DFT results

| Formula | Space group | Functional | DOS within ~0.2 eV of EF [states/eV per atom] |
|---|---|---|---|
| Ni2Co3Si5 | P4/mmm | mBEEF | 0.571 |